## TaVN2 (Imm2, no. 44)
revPBE results
remark: doubtful: it includes the strain energy of another functional's geometry
formation enthalpy: -1.00 eV atom⁻¹

## ZrS2, two-dimensional structure
PBE+D3(BJ) results
formation enthalpy: -1.57 eV atom⁻¹

## Ti2Mo2CN (Imm2, no. 44)
revTPSS results
remark: doubtful: it includes the strain energy of another functional's geometry
formation enthalpy: -0.64 eV atom⁻¹

## Al2AsSb (R3m, no. 160)
LDA results
formation enthalpy: -0.26 eV atom⁻¹